{"formula": "amorphous InGaZnO4 of low density (5.24 g/cm³)", "case": "O atom (bonded to 2 In and 1 Ga; 2.81 Å from the defect) at interstitial H (charge -1; as H on metal; nearest metals In at 1.8 Å, Zn at 2.7 Å, Zn at 2.7 Å, Ga at 2.9 Å and Ga at 3.3 Å)", "xc": "DFT (r2SCAN)", "remark": "such values missed their lab check; a learned potential made the glass; usually not the lowest form at this charge", "quadrupole coupling C_Q of ¹⁷O [MHz]": 5.55, "field-gradient asymmetry η": 0.88}